Simulation summary

| crystal | symmetry | case | functional | remark | result |
|---|---|---|---|---|---|
| Si | - | interstitial Be (Be_i), spin-polarized, total moment 0 μB at charge state +2 and 1 μB at charge state +1 | r2SCAN | - | mass-weighted atomic displacement between the relaxed +2 and +1 charge states 3.79 amu^½ Å; largest atom displacement on changing charge state, +2/+1 1.18 Å |
| the gas-phase silylation MoO2F2 + SiH4 → MoO2(SiH3)F + HF | - | - | CCSD(T)//ωB97X-D3(BJ) | not checked against measurements; a species has a lower, rearranged form | H(products) − H(reactants) at 298 K 101.5 kJ mol⁻¹ |
| polar orthorhombic ZrO2 (space group 29) with cation-site Sc at 6.25% and compensating O vacancies on 1.56% of the O sublattice | - | (001) epitaxial film, 0% biaxial strain, alloy modeled by one Zr30Sc2O63 SQS, polarization reversal of 32 formula units along the lowest path found without constraints | r2SCAN | not checked against measurements; the path passes a structure below both polar states | polarization reversal barrier 30.3 meV per formula unit |
| Pt5P2 | C2/c | - | rev-vdW-DF2 | - | highest phonon wavenumber, LO-TO splitting not included 382 cm^-1; zero-point vibrational energy (ZPVE) 0.031 eV per atom; vibrational contribution to the molar entropy at 298 K, per mole of formula units 251.4 J/(mol K) |
| gaseous In(OtBu) | - | name: (tert-butoxo)indium | ωB97M-V//ωB97X-D3(BJ) | not checked against measurements | adiabatic electron affinity EA_ad 0.14 eV |
| K single atom on a free-standing 1H-MoSe2 monolayer with a single O-for-Se substitution in the top Se layer | - | - | RPBE on r²SCAN+rVV10 geometries | the same calculation in r2SCAN+rVV10 missed its lab check | adsorption energy at the most stable site, relative to the isolated atom (positive = bound) 1.36 eV; transition-state energy for penetration relative to the free atom 6.42 eV; relative energy of the deepest site (zero: adatom on pristine sheet) -0.50 eV; ETS for penetration vs. adatom on the pristine sheet 7.28 eV |
| rupture of the silicon–oxygen bond of the low-k organosilicate model compound Si(OSiH3)(CH3)2-OSiH3 by the F⁻ anion in an aqueous medium | - | extra explicit H2O: 3, etchant: 1 mol/L, pathway: direct, no adduct | ωB97M-V/SMD//B3LYP-D4 | this method missed its lab check; the change with temperature is unreliable; a lower path may exist | Δ‡G at 80 °C (greatest increase from the reactants or any preceding local minimum) 123.5 kJ mol⁻¹; log10 of the reaction rate per bond in 1/s from the Eyring equation at 80 °C with 1 M etchant -5.4 |
| Sc3Ni4Si4 | Immm | axes a < b < c | r2SCAN | - | a-axis lattice constant 3.832 Å; b 6.434 Å; unit-cell parameter c 12.577 Å |
| perovskite polymorph of SrTiO3 | - | (111) film clamped to the lattice of SrIrO3, space group Cc, pseudocubic axes a ≤ b ≤ c | LDA | not checked against measurements; functionals disagree on how polar it is; the cell is polar, so this may be a frozen ferroelectric's response; omits the quantum motion that keeps real SrTiO3 non-polar | P_ionic from formal oxidation states 7.9 μC/cm² |
| zinc-blende BAs | - | interstitial H adjacent to an As-on-B antisite (H_i–As_B), most stable geometry for each charge state | HSE06 | not checked against measurements | formation energy change ΔE_form of the defect in charge state 0 for a -1.5% hydrostatic change in cell volume 273 meV; formation energy change ΔE_form of the defect in charge state 0 for a +1.5% hydrostatic change in cell volume -268 meV; E_f(ε) − E_f(0) for charge state q = 0, biaxial strain ε = -2% in the (001) plane, most favorable orientation 527 meV; E_f(ε) − E_f(0) for charge state q = 0, biaxial strain ε = +2% in the (001) plane, most favorable orientation -572 meV; formation enthalpy change of the defect in charge state 0 with uniaxial loading along [110] to -1% strain, preferred orientation 113 meV; formation enthalpy change of the defect in charge state 0 with uniaxial loading along [110] to +1% strain, preferred orientation -157 meV |
| F-substituted β-Si3N4(0001) (6.0 F/nm² and 6.0 NH/nm² before substitution, 4.0 N/nm² removed, 3 F added per N removed) | - | reaction N(surface) + 3/2 F2(g) → 3 F(surface) + 1/2 N2(g), 1.50 nm² surface cell | rev-vdW-DF2//r²SCAN+rVV10 | not checked against measurements; a rebuilt layer, which a real surface needn't reach | ΔEr averaged over coverage from 0 to this value -10.00 eV |
| clean (0001) surface of Ru | - | reaction TiCl2* → TiCl* + Cl* (further dissociation; following TiCl4 → TiCl3* + Cl* and then TiCl3* → TiCl2* + Cl*; the grafted Ti is bonded to four Ru of the surface), 1.01 nm² surface cell | RPBE//r²SCAN+rVV10 | not checked against measurements | reaction barrier 0.77 eV; Ea,rev -0.01 eV |
| an isolated pair of neutral He and Na atoms | - | lowest electronic state found, relative to the separate atoms | scalar-relativistic MP2 | not checked against measurements | interaction energy at a separation of 0.6 Å 56.42 eV; interaction energy at a separation of 0.7 Å 37.88 eV; interaction energy at a separation of 0.8 Å 24.79 eV; interaction energy at a separation of 0.9 Å 16.03 eV; interaction energy at a separation of 1 Å 10.34 eV; interaction energy at a separation of 1.1 Å 6.681 eV |
| BN | F-43m | interstitial Ti | G0W0 from r²SCAN + r²SCAN relaxation energies | a lower state may be missing; less sure for a partly filled d or f shell; an unsure finite-size correction; a charge may not be stable; the host's gap may be too narrow; not converged with the cell's size; not checked against measurements | charge-state transition level (+2/+1) referenced to the VBM 3.55 eV |
| α-cristobalite SiO2(101) surface with 4.9 single silanol groups per nm² | - | ordered monolayer of the silanetriol C12H28O3Si (O-H* + R-Si(OH)3 → O-Si(OH)2R* + H2O, R = dodecyl), Γ = 2.45 molecules nm⁻², 1/cell | rev-vdW-DF2 | the silanes aren't cross-linked | total number of gauche linkages in the tails 0 per cell; mean number of adsorbate–substrate bonds 1 per molecule; Si_ads–O_surf bond distance 1.69 Å |
| Al3Ir | No. 194 | Al vacancy (V_Al) | r²SCAN + transition-state theory with r²SCAN vibrations | this method missed its lab check on diffusion in compounds; the barrier is too low for transition-state theory; the crystal distorts easily, so it may depend on the cell | log10 D_defect (cm²/s) at 300 °C, in-plane (⊥ c) -4.0 |
| Mo | No. 229 | O hopping between interstitial positions, H2O/H2 atmosphere at 1 bar per gas, treated as a dilute solid solution with no compound precipitation | r²SCAN + harmonic transition-state theory | this method missed its lab check on diffusivities; in at least one functional the barrier is too small to resolve; rough, as the barrier is comparable to kT | log10 permeability in atoms/(m·s) at 100 °C -8.4; log10 permeability in atoms/(m·s) at 400 °C 4.3; log10 permeability in atoms/(m·s) at 800 °C 10.4 |
| a-InGaZnO (In:Ga:Zn = 10:1:1) | - | O atom (bonded to 4 In; 3.96 Å from the defect) at an O vacancy (charge 0; the missing O was bonded to 4 In; nearest metals In at 1.7 Å, In at 2.3 Å, In at 2.6 Å, In at 2.7 Å and Ga at 3.4 Å) | HSE06 on r²SCAN geometries | such values missed their lab check; a learned potential made the glass; it may ionize in a larger cell; the sign means little, as η is near 1 | ¹⁷O quadrupolar coupling constant C_Q 2.46 MHz |
| tetragonal (P42/nmc) HfO2 with Ce on 6.25% of the cation sites | - | clamped to the polar phase's (111) plane at -3% biaxial strain, in its own lowest orientation, one quasi-random Hf30Ce2O64 cell | PBEsol | not checked against measurements; the tetragonal cell is distorted, and is tetragonal only on average | average high-frequency dielectric constant ε∞ 5.16 |
| EtCOOH adsorbed on hydroxylated monoclinic HfO2(-111), with 2.3 terminal OH and 2.3 bridging OH per nm² | - | adsorbed as the whole molecule, 0.76 per square nanometre | HSE06-D3//r²SCAN+rVV10 | not checked against measurements; at best metastable, as a reacted form is lower in r2SCAN+rVV10 | adsorption energy (negative if bound) -1.67 eV |
| unsupported 12-cation-layer slab model of the (10-10) surface of α-Al2O3 (corundum, R-3c) | - | Miller indices referred to a 4.8 × 4.8 × 13.0 Å cell, clean surface | r²SCAN on r²SCAN+rVV10 geometries | not checked against measurements | surface energy σ (mean of both faces) 2.40 J m⁻²; energy relative to the bulk α (corundum, R-3c) phase 384.3 meV per cation; magnitude of the vacuum-level offset between the two faces 0.00 eV |
| gaseous (SiF3)2O | - | name: hexafluorodisiloxane | PBE0-D3(BJ)//ωB97X-D3(BJ) | - | IE_v 14.04 eV; adiabatic IP 13.04 eV |
| InP(110) + 8.2 Cl/nm² (adsorbed on the bare surface) | - | reaction Cl(g) → Cl(surface), 1.47 nm² surface cell | r²SCAN+rVV10 | this method missed its lab check on metals; a rebuilt layer, which a real surface needn't reach | ΔEr averaged over coverage from 0 to this value -3.12 eV |
| bare tungsten(110) | - | bis(diethylamino)silane adsorbed on a full inhibitor layer of butanethiol (bound by BuSH → C4H9* + S* + ½ H2; 2.7 per nm²), less one molecule per cell,, 1.48 nm² supercell | transition-state theory on optB88-vdW//r²SCAN+rVV10 | not checked against measurements; with estimated vibrations | Arrhenius desorption activation energy of the intact molecule at 250 °C 2.74 eV; log10(k_des/s⁻¹) for molecular desorption at 150 °C -12.2; log10(k_des/s⁻¹) for molecular desorption at 250 °C -5.9; log10(k_des/s⁻¹) for molecular desorption at 350 °C -1.7 |
| Al substituting for Sc at the coincidence interface of Al3Sc(111) with two sheets of graphene | - | Γ_antisite = 1/(0.87 nm²), surface cells 3:16, twist θ = 30°, graphene strain ε = 1.8% and 1.8% | RPBE+D4 | the same calculation in r2SCAN missed its lab check; an idealized interface, with no sites tried inside the graphene | Rice-Wang change in the work of separation per antisite atom (negative if embrittling) (antisite atom on the graphene fracture surface) 3.54 eV |
| adsorption system of SF4 on hydroxylated TiO2(001) (anatase), 4.7 terminal OH nm^-2 | - | adsorbed as the whole molecule, 0.78 per square nanometre | r²SCAN+rVV10 | the real surface's reconstruction is left out; at best metastable, as a reacted form is lower in r2SCAN+rVV10 | adsorbate net charge from Bader analysis -0.07 e; adsorption-induced change in vacuum level, ΔE_vac 0.16 eV |
| gas-phase GeBr3 fragmenting into GeBr2 and atomic bromine | - | - | CCSD(T)//ωB97X-D3(BJ) | not checked against measurements | bond strength (BDE, 0 K) 1.42 eV |
| aqueous SiH2(SiH3)-F | - | before any attack on the bond shown by the dash | B3LYP-D4/C-PCM | - | Si(central)–F(leaving) bond length 1.640 Å |
| SiClF/NbSi2(10-12) (Si-terminated) | - | - | optB88-vdW//rev-vdW-DF2 | the same calculation in rev-vdW-DF2 missed its lab check | formation energy relative to HF(g), SiH4(g), HCl(g) and H2(g) -2.59 eV |
| CH3N(CH3)CH2CHCH2 on the mixed nickel/silicon-terminated NiSi (111) surface | - | - | r²SCAN+rVV10//rev-vdW-DF2 | the same calculation in rev-vdW-DF2 missed its lab check | adsorption energy E_ads (negative = bound) -2.73 eV; energy of formation from CH4(g), NH3(g) and H2(g) 3.27 eV |
| non-crystalline In-Zn oxide of metal composition In:Zn = 1:3 | - | In atom (neighbours O at 2.12, 2.12, 2.15 and 2.36 Å; nearest metal Zn at 2.91 Å; 1.93 Å from the defect) with the most spin in its sphere at an O vacancy (charge +1; the missing O was bonded to 1 In and 3 Zn; nearest metals In at 1.9 Å, Zn at 2.0 Å, Zn at 2.1 Å, Zn at 2.3 Å and Zn at 3.4 Å) | r2SCAN | a learned potential made the glass; it may ionize in a larger cell; this form is never the stable one in HSE06 | s-orbital spin population in the atom's PAW sphere 0.100 electrons; p contribution to the atom's net spin in its projector augmented-wave (PAW) sphere 0.071 electrons; nd↑ − nd↓ in the atom's PAW sphere 0.003 electrons |
| La-doped t-ZrO2 (P42/nmc) with 6.25% cation substitution, 1.56% charge-compensating and 3.12% uncompensated O vacancies per O site | - | σ = 0, single SQS configuration, Zr30La2O61 | r²SCAN+rVV10 | - | mass per unit volume 6.073 g/cm³; effective frequency of the polar phonons 213 cm^-1 |